Simulation summary

Formula; System; Functional; Softest optical mode frequency at q = 0 (negative if unstable) [cm-1]; Average high-frequency dielectric constant; Static refractive index n(0) averaged over directions
3R delafossite YCuO₂; uniaxially strained by +2% along [112̄0]; r2SCAN+D3(BJ); 125.5; 4.639; 2.154